First-principles data

WC run on MgNbRuAl (F-43m, No. 216), (110) surface, thickness t = 13.3 Å finished: WF = 3.83 eV
r2SCAN+SOC run on TiIrPdCu (F-43m, No. 216), (110) surface, thickness t = 6.4 Å finished: WF = 4.64 eV
HSEsol+SOC run on Au2Sn3 (R-3c, No. 167), (10-11) surface, thickness t = 5.9 Å finished: WF = 4.44 eV
rev-vdW-DF2 run on ScZrIn (P63/mmc, No. 194), (10-10) surface, thickness t = 17.3 Å finished: WF = 3.79 eV
MS-B86bl run on Cu2SnTe3 (Imm2, No. 44), (010) surface, thickness t = 19.3 Å finished: WF = 4.40 eV
WC run on ZrNiAuAl (P-3m1, No. 164), (10-10) surface, thickness t = 3.7 Å finished: WF = 3.58 eV
r2SCAN run on PtAl3 (Pnma, No. 62), (010) surface, thickness t = 11.5 Å finished: WF = 3.88 eV
LDA run on Sc5ZrN6 (C2/m, No. 12), (010) surface, thickness t = 14.3 Å finished: WF = 2.73 eV
r2SCAN run on MnFe5Al6 (Cmmm, No. 65), (010) surface, thickness t = 12.1 Å (remark: doubtful) finished: WF = 4.51 eV
LDA run on TaW4 (I4/m, No. 87), (100) surface, thickness t = 10.7 Å finished: WF = 4.21 eV
r2SCAN+D3(BJ)+SOC run on MgYCu2 (Fm-3m, No. 225), (110) surface, thickness t = 7.0 Å finished: WF = 3.21 eV
HSE06 run on MgPt2In, slab model of the (100) surface, ~8 Å thick ({110} of the parent tetragonal lattice), outermost In replaced by Cd finished: WF = 4.11 eV
PBEsol run on Au2Bi3 (P63/mmc, No. 194), (0001) surface, thickness t = 20.0 Å finished: WF = 4.20 eV
MVS run on WPt2 (Cmcm, No. 63), (001) surface, thickness t = 6.8 Å finished: WF = 5.16 eV
r2SCAN run on Mo2GeSi3 (P4mm), (110) surface, 4.6 Å film finished: WF = 4.22 eV
PBEsol run on dihafnium sulfide (Hf2S) (P-3m1, No. 164), (11-20) surface, thickness t = 8.5 Å finished: WF = 3.42 eV